Simulation summary

According to r2SCAN+D3(BJ), ZrHf<sub>4</sub>S<sub>5</sub>Se<sub>5</sub> in P3m1 has a computed direct band gap of 1.204 eV. According to TASK, BiF3 in P63/mmc (at 7.5 GPa) has a computed direct band gap of 7.122 eV.